Simulation summary

Crystal	Symmetry	System	Functional	Result
Ta5AlSi2	Fmmm	In substituting for Al, 1 in 4	PBEsol	substitution energy 1.2 eV
nickel selenide	-	slab cut parallel to the (110) plane, about 9 Å thick, with sulfur in place of the outermost selenium	r2SCAN	calculated band gap 0.0 eV